Calculated properties

In experiments on Mo3Ge (Pm-3n), the formation enthalpy is -21 kJ/mol. At the SevenNet-0 (machine-learned potential) level, A15 Mo3Ge (Pm-3n) shows a formation energy from the elements of -0.3 eV per atom.
According to GGA-PBEsol, ZrNbMo2Ge2 (Pmn21) has an average volume per atom of 16 Å3/atom.